Compound & Case & Theory & Remark & Thermodynamic threshold (T = 0 K) [eV] \\
\hline
gas-phase dissociative electron attachment e⁻ + Ti(CH2SiMe3)Cl3 → TiCl3⁻ + CH2SiMe3 & - & r2SCAN-D4//ωB97X-D3(BJ) & not checked against measurements & 0.63 \\
the gas-phase dissociative electron attachment e⁻ + HfCl4(PH3) → HfCl3(PH3)⁻ + Cl & - & r2SCAN-D4//ωB97X-D3(BJ) & not checked against measurements; a ground state's spin is unsure & 3.86 \\
gas-phase dissociative electron attachment e⁻ + Zr(OMe) → Zr + OCH3⁻ & - & PBE0-D3(BJ)//ωB97X-D3(BJ) & not checked against measurements; an atom's spin-orbit lowering may be too small & 3.33 \\
ionizing collision of an electron with a free AlH2F molecule producing AlH2 + F⁺ + 2e & - & CCSD(T)//ωB97X-D3(BJ) & not checked against measurements & 24.17 \\
gas-phase negative ion formation via e⁻ + GeO(OH) → Ge(OH) + O⁻ & - & B2GP-PLYP-D3(BJ)//ωB97X-D3(BJ) & not checked against measurements & 2.56 \\
gas-phase negative ion formation via e⁻ + SbHF2 → SbHF⁻ + F & - & PBE0-D3(BJ)//ωB97X-D3(BJ) & not checked against measurements & 3.16 \\
gas-phase dissociative electron attachment e⁻ + InMe2(OAc) → InMe(OAc)⁻ + CH3 & - & ωB97M-V//ωB97X-D3(BJ) & not checked against measurements & 1.03 \\
gas-phase dissociative electron attachment e⁻ + C4F10 → n-C4F9 + F⁻ & parent molecule: decafluorobutane & ωB97M-V//ωB97X-D3(BJ) & not checked against measurements & 1.98 \\
electron-induced heterolytic cleavage ZrCl4(C2H4) → ZrCl3(C2H4)⁺ + Cl⁻ in the gas phase & - & PBE0-D3(BJ)//ωB97X-D3(BJ) & not checked against measurements & 7.63 \\
gas-phase DEA pathway from La(NH2)3 to the fragment anion NH2⁻ and its neutral counterpart La(NH2)2 & - & ωB97M-V//ωB97X-D3(BJ) & not checked against measurements & 3.44 \\
gas-phase negative ion formation via e⁻ + BH3(CO) → BH2(CO) + H⁻ & - & B2GP-PLYP-D3(BJ)//ωB97X-D3(BJ) & not checked against measurements & 2.71 \\
gas-phase dissociative ionization e⁻ + Sn(iPr)(NMe2)2 → Sn(iPr)(NMe2) + NMe2⁺ + 2 e⁻ & - & r2SCAN-D4//ωB97X-D3(BJ) & not checked against measurements; a ground state's spin is unsure; the ion is taken intact, though it has a lower isomer & 9.72 \\
gas-phase negative ion formation via e⁻ + BiOCl → BiO⁻ + Cl & - & B2GP-PLYP-D3(BJ)//ωB97X-D3(BJ) & not checked against measurements & 1.68 \\
ionizing collision of an electron with a free C2HF molecule producing C2H + F⁺ + 2e & parent molecule: fluoroacetylene & CCSD(T)//ωB97X-D3(BJ) & - & 22.85 \\
gas-phase ion-pair formation e⁻ + EtSH → CH3CHSH⁺ + H⁻ + e⁻ & parent molecule: ethanethiol & B2GP-PLYP-D3(BJ)//ωB97X-D3(BJ) & not checked against measurements & 10.24 \\
gas-phase dissociative ionization e⁻ + MoCpCl(CO)2 → MoCl(CO)2⁺ + Cp + 2 e⁻ & - & r2SCAN-D4//ωB97X-D3(BJ) & not checked against measurements; a ground state's spin is unsure & 11.79 \\